## corundum (aluminium oxide), point defect Ag_{Al}, charge 0, spin 1, about C3 symmetry, nucleus: Al with 6 O at 1.85 to 1.97 Å, 2.84 Å from the atom with the most spin, mean of 3 alike
r2SCAN on HSE06 geometries results
remark: the isotropic part lacks core polarization
isotropic hyperfine parameter a for ²⁷Al: -4.71 MHz
²⁷Al anisotropic hyperfine constant b (A∥ = a + 2b): 0.45 MHz

## wurtzite AlN (P63mc), Ru on Al's site, charge -2, spin 3/2, about C3v symmetry, nucleus: Al with 4 N at 1.88 to 1.89 Å, 5.23 Å from the atom with the most spin
DD-PBE0 on HSE06 geometries results
remark: the isotropic part lacks core polarization
isotropic hyperfine parameter a for ²⁷Al: 2.18 MHz
²⁷Al anisotropic hyperfine constant b (A∥ = a + 2b): 0.26 MHz